Crystal	Symmetry	Theory	Result
BeAlB	F-43m	DFT-r2SCAN	density 2.57 g/cm^3; formation energy ΔEcp relative to the most competing phases -35 meV atom⁻¹; cohesive energy Ec 4.62 eV atom⁻¹; total DOS at the Fermi energy 0.01 per eV per atom
NaCaYF6 (sodium calcium yttrium fluoride)	P3	at 0 K, r2SCAN	max. clamped EO coefficient rij 0.82 pm/V; constant-strain EO figure of merit n³r in the most favorable direction 2.8 pm/V; max. n³r^S/ε (ε parallel to the field) 0.38 pm/V
GaOI	Pca21	vdW-DF3-opt2	magnetic moment per atom 0.0 Bohr magnetons per atom
ThPtAl intermetallic	P-62m	DFT-r2SCAN	density 11.75 g/cm^3; formation energy ΔEcp relative to the most competing phases -50 meV atom⁻¹; cohesive energy Ec 6.23 eV atom⁻¹; total DOS at the Fermi energy 0.32 per eV per atom